DFT results

Crystal & Space group & System & experiment & Theory & Remark & Result \\
\hline
TiMoS4 & P-6m2 & - & - & DFT-r2SCAN & doubtful & density of states within about 0.2 eV of the Fermi level 0.148 states/eV per atom \\
Sr2HfNbO6 & I4/m, no. 87 & - & - & DFT-PBEsol & - & density of states within about 0.2 eV of the Fermi level 0.240 states/eV per atom \\
Ni4SiGe3 & Pm & +3.6% shear strain between [001] and [010] & - & WC & - & density of states within about 0.2 eV of the Fermi level 0.301 states/eV per atom \\
InBiS2 & P-6m2 & - & - & DFT-r2SCAN & - & density of states within about 0.2 eV of the Fermi level 0.185 states/eV per atom; mean Fermi velocity 4.135 10⁵ m/s \\
AgInBi & Imm2 & - & - & DFT-r2SCAN & - & density of states within about 0.2 eV of the Fermi level 0.413 states/eV per atom; mean Fermi velocity 9.856 10⁵ m/s \\
Nb3TaC4 & R-3m, no. 166 & lattice parameters set to Zr3TaC4 values & - & DFT-PBE & - & density of states within about 0.2 eV of the Fermi level 0.434 states/eV per atom \\
IrCu2NiAl4 & Pmm2, no. 25 & - & - & DFT (LDA) & - & density of states within about 0.2 eV of the Fermi level 0.325 states/eV per atom \\
PbGe7 & P3m1, no. 156 & - & - & DFT (LDA) & - & density of states within about 0.2 eV of the Fermi level 0.114 states/eV per atom \\
Co4Pd3Ni & Amm2, no. 38 & ε_biax = -1% in the (001) plane & - & DFT-PBEsol & - & density of states within about 0.2 eV of the Fermi level 1.002 states/eV per atom; spin polarisation near the Fermi level -70.65 %; largest spin moment on one atom 1.813 μB; energy relative to the unstrained cell 2.962 meV/atom; mean in-plane stress, positive in tension -3.804 GPa \\
BAlN2 & P4/mmm, no. 123 & - & - & DFT (LDA) & doubtful & density of states within about 0.2 eV of the Fermi level 0.052 states/eV per atom \\
ZrS2 & - & 2D form, lattice parameters set to TaS2 values & - & DFT-PBE & - & density of states within about 0.2 eV of the Fermi level 0.137 states/eV per atom \\
RuH3 & R-3c, no. 167 & 12 GPa & - & DFT-r2SCAN & - & density of states within about 0.2 eV of the Fermi level 0.209 states/eV per atom; largest spin moment on one atom 0.002 μB \\
Ge2In2STe4 & R3m, no. 160 & - & - & vdW-DF-C09 & - & density of states within about 0.2 eV of the Fermi level 0.285 states/eV per atom \\
Fe4N & Pm-3m, no. 221 & - & ordered moment 3 μB (perovskite type, for Fe, Fe(e) site) & DFT-r2SCAN & - & density of states within about 0.2 eV of the Fermi level 0.582 states/eV per atom; spin polarisation near the Fermi level -63.43 %; largest spin moment on one atom 3.019 μB \\
VSi & Cmmm, no. 65 & lattice parameters set to TiSi values & - & AM05 & - & density of states within about 0.2 eV of the Fermi level 0.976 states/eV per atom \\
SrCaCu2Sb2 & P-3m1 & +2% uniaxial strain along [0001] & - & DFT-PBE & doubtful & density of states within about 0.2 eV of the Fermi level 0.090 states/eV per atom \\